First-principles data

LaSe₂Tl [R3̄m] was studied in r2SCAN+rVV10, where its maximum n⁷p²/(ρv) for Brillouin scattering equals 2268.4 10⁻⁹ m² s/kg, its mean refractive index change per unit pressure equals 28.85 10⁻³ per GPa, its maximum stress-optic coefficient equals 46.5 per TPa and its maximum acousto-optic figure of merit M_2 for longitudinal waves equals 88.56 10⁻¹⁵ s³/kg.
Within r2SCAN+rVV10, LaTe₂Tl [R3̄m] is found to have a maximum n⁷p²/(ρv) for Brillouin scattering of 4433.8 10⁻⁹ m² s/kg, a mean refractive index change per unit pressure of 49.89 10⁻³ per GPa, a maximum stress-optic coefficient of 68.3 per TPa and a maximum acousto-optic figure of merit M_2 for longitudinal waves of 188.14 10⁻¹⁵ s³/kg.
KLuSe₂ [R3̄m] was studied in r2SCAN+rVV10, where its maximum n⁷p²/(ρv) for Brillouin scattering equals 277.6 10⁻⁹ m² s/kg, its mean refractive index change per unit pressure equals 14.24 10⁻³ per GPa, its maximum stress-optic coefficient equals 9.3 per TPa and its maximum acousto-optic figure of merit M_2 for longitudinal waves equals 9.05 10⁻¹⁵ s³/kg.
Within r2SCAN+rVV10, AgCu₂S₄Ta [P4̄2m] is found to have a maximum n⁷p²/(ρv) for Brillouin scattering of 1515.4 10⁻⁹ m² s/kg, a mean refractive index change per unit pressure of 30.15 10⁻³ per GPa, a maximum stress-optic coefficient of 37.4 per TPa and a maximum acousto-optic figure of merit M_2 for longitudinal waves of 42.69 10⁻¹⁵ s³/kg.
Ba₂N₃Ta [C2/c] was studied in r2SCAN+rVV10, where its maximum n⁷p²/(ρv) for Brillouin scattering equals 211.3 10⁻⁹ m² s/kg, its mean refractive index change per unit pressure equals 6.02 10⁻³ per GPa, its maximum stress-optic coefficient equals 8.9 per TPa and its maximum acousto-optic figure of merit M_2 for longitudinal waves equals 6.00 10⁻¹⁵ s³/kg.
LuRbSe₂ [R3̄m] was studied in r2SCAN+rVV10, where its maximum n⁷p²/(ρv) for Brillouin scattering equals 271.8 10⁻⁹ m² s/kg, its mean refractive index change per unit pressure equals 14.38 10⁻³ per GPa, its maximum stress-optic coefficient equals 9.7 per TPa and its maximum acousto-optic figure of merit M_2 for longitudinal waves equals 9.71 10⁻¹⁵ s³/kg.